Computed values

When C2INO [P-1] (cell parameters taken from C2BrNO) is calculated with HSE06+D3 (remark: without LO-TO splitting), the ω_max(Γ) is 2370 1/cm.
We ran DFT-PBEsol on TiRhCu2Al8 [P422] (remark: without LO-TO splitting) and found that its ω_max(Γ) is 353 1/cm.
We ran BEEF-vdW on Mg3STe2 [Imm2] (remark: without LO-TO splitting) and found that its ω_max(Γ) is 317 1/cm.
We ran hybrid DFT (HSE06) on SnGdN [P4/nmm] (pressure: 1 GPa) (remark: without LO-TO splitting) and found that its ω_max(Γ) is 531 1/cm.
When Al3CoLa3Si2 [P-62m] is calculated with DFT-PBEsol (remark: without LO-TO splitting), the ω_max(Γ) is 304 1/cm.
When LiCuAl2Se4 [I-4] is calculated with vdW-DF2 (remark: without LO-TO splitting), the ω_max(Γ) is 350 1/cm.
We ran hybrid DFT (HSE06) on Hg3MgS4 [P3m1] (strained +4.5% in shear between [1-100] and [0001]) (remark: without LO-TO splitting) and found that its ω_max(Γ) is 349 1/cm.
When Ga3Ag2LiO6 [C2/m] is calculated with r2SCAN+D4 (remark: without LO-TO splitting), the ω_max(Γ) is 698 1/cm.
We ran PET-MAD-S 1.6 (machine-learned potential) on GaCu2BaGe [I-4m2] (remark: without LO-TO splitting) and found that its ω_max(Γ) is 186 1/cm.
We ran MACE-MPA-0 (machine-learned potential) on SnNi3N [Pm-3m] (-1.5% (111) biaxial strain) (remark: without LO-TO splitting) and found that its ω_max(Γ) is 429 1/cm.
When MgZnSe2 [R3m] is calculated with DFT-PBEsol (remark: without LO-TO splitting), the ω_max(Γ) is 293 1/cm.
When PbLi2Br4 [C2/m] is calculated with DFT-PBEsol (remark: without LO-TO splitting), the ω_max(Γ) is 342 1/cm.